DFT results

Q: What does LDA (VWN) give for GaPdMn2N (gallium palladium manganese nitride) (P4/mmm, No. 123) (remark: not the ground state)?
A: The DOS near EF (about ±0.2 eV) is 0.633 states/eV per atom, the spin polarization near the Fermi level is -28.42 % and the max. atomic spin moment ms is 1.862 μB.

Task: estimate the TM result for CrFePt2 intermetallic (Pmm2, No. 25) (remark: not the ground state; doubtful).
Answer: DOS near EF (about ±0.4 eV) 0.929 states/eV per atom, spin polarization near the Fermi level 0.76 % and max. atomic spin moment ms 2.789 μB

Q: What does r²SCAN+D3(BJ)-ATM give for ordered LaCuAl0.5Ga2.5 (Amm2, No. 38) (uniaxial [001] strain of +1.2%)?
A: The volume is 19.0 Å3/atom.

Task: estimate the DFT-PBEsol result for W4AgRhAl6 intermetallic (P-3m1, No. 164).
Answer: DOS near EF (about ±0.4 eV) 0.368 states/eV per atom

Q: What does DFT-HSE06 give for Rb2K2AuBr2Cl (P2/m, No. 10) (under biaxial strain of +3.6% in the (001) plane)?
A: The calculated electronic band gap is 3.77 eV.

Q: What does SevenNet-l3i5+D3(BJ) (machine-learned potential) give for Se2F (C2/m)?
A: The volume is 18.8 Å3/atom.

Task: estimate the PET-OMat-S (machine-learned potential) result for TiMo2SiN2 (P4mm, No. 99).
Answer: volume 12.2 Å3/atom

Task: estimate the PBEsol+DMFT result for Ni5Ge (nickel germanide) (C2/m, No. 12).
Answer: largest long-lived d-shell local moment in the paramagnetic state 0.201 μB, largest instantaneous d-shell moment m_inst 1.020 μB and mass enhancement m*/m 1.782

Task: estimate the SevenNet-0 (machine-learned potential) result for Hf2InN (P63/mmc).
Answer: elastic tensor component C44 38.15 GPa, polycrystalline Poisson's ratio ν (Hill average) 0.367, polycrystalline P-wave velocity 4.192 km/s, transverse elastic wave velocity in the polycrystal 1.923 km/s and Debye temperature from elastic constants 250.7 K

Q: What does PET-OMAD-S (machine-learned potential) give for Mg5S2SeTe2 (Cm)?
A: The modulus of rigidity (Hill average) is 13.79 GPa, the Young's modulus (Voigt–Reuss–Hill average) is 37.43 GPa, the polycrystalline Poisson's ratio ν (Hill average) is 0.357, the polycrystalline P-wave velocity is 4.418 km/s, the transverse elastic wave velocity in the polycrystal is 2.082 km/s and the Debye temperature from elastic constants is 232.1 K.

Q: What does DFT-HSE06 give for FeCoMn intermetallic (Pnma, No. 62)?
A: The volume is 9.8 Å3/atom.

Q: What does MS-B86bl give for TiAl3-type Pd3In (under biaxial strain of -2% in the (001) plane)?
A: The calculated electronic band gap is 0.00 eV.